{"formula": "NO adsorbed on Ru(0001) precovered with 2.9 tmm per nm²", "case": "1.02 nm² cell, tmm: trimethylenemethane", "xc": "RPBE//rev-vdW-DF2", "remark": "the same calculation in rev-vdW-DF2 missed its lab check on clean surfaces", "adsorbate binding energy (negative = attractive) [eV]": -1.79, "change in adsorption energy relative to the clean surface (positive = weaker binding) [eV]": 0.39}
{"formula": "SiHMe3 adsorbed on fluorinated anatase TiO2(101), with 5.2 terminal F and 5.2 bridging F per nm²", "case": "0.86 intact molecules per nm²", "xc": "r2SCAN+rVV10", "remark": "not checked against measurements; at best metastable, as a reacted form is lower in r2SCAN+rVV10", "electronic adsorption energy ΔE_ads, exothermic negative [eV]": -0.38}
{"formula": "Al(N(CH3)2)3 adsorbed on Al/Ni-terminated NiAl(110) precovered with 2.4 dmap per nm²", "case": "1.64 nm² cell, dmap: 1-dimethylamino-2-propoxide", "xc": "rev-vdW-DF2", "remark": "this method missed its lab check on clean surfaces; the surface itself rearranges; the layer rearranges into a higher form than its reference, and a lower one may exist; the layer has a lower arrangement that the search missed", "adsorbate binding energy (negative = attractive) [eV]": -0.83, "change in adsorption energy relative to the clean surface (positive = weaker binding) [eV]": 1.74}
{"formula": "molecularly adsorbed 1,3-cyclopentadiene on Ir(100)", "xc": "optB88-vdW//rev-vdW-DF2", "remark": "the same calculation in rev-vdW-DF2 missed its lab check", "adsorbate binding energy (negative = attractive) [eV]": -2.91, "ΔE_form (ref. CH4(g) and H2(g)) [eV]": 3.06}
{"formula": "HF adsorbed on Si-terminated HfSi(210) (axes b < c < a)", "xc": "optB88-vdW//rev-vdW-DF2", "remark": "the same calculation in rev-vdW-DF2 missed its lab check", "adsorbate binding energy (negative = attractive) [eV]": -0.65}
{"formula": "Al(CH3)3 on the Al/Ir-terminated (110) surface of IrAl at an initial PF3 coverage of 2.9 nm⁻²", "case": "lateral cell area: 1.02 nm²", "xc": "optB88-vdW//rev-vdW-DF2", "remark": "the same calculation in rev-vdW-DF2 missed its lab check on clean surfaces; a bond is so stretched that an adsorbate may be little more than its pieces; an adsorbed state may be short-lived", "adsorbate binding energy (negative = attractive) [eV]": -1.41, "change in adsorption energy relative to the clean surface (positive = weaker binding) [eV]": 0.36}
{"formula": "ClF3 adsorbed on bare hexagonal La2O3(0001)", "case": "0.83 intact molecules per nm²", "xc": "rev-vdW-DF2//r2SCAN+rVV10", "remark": "not checked against measurements; at best metastable, as a reacted form is lower in r2SCAN+rVV10", "electronic adsorption energy ΔE_ads, exothermic negative [eV]": -1.89}
{"formula": "SiHMe3 adsorbed on fluorinated bixbyite Y2O3(111), with 3.1 bridging F per nm²", "case": "0.52 intact molecules per nm²", "xc": "RPBE-D3//r2SCAN+rVV10", "remark": "not checked against measurements", "electronic adsorption energy ΔE_ads, exothermic negative [eV]": -0.85}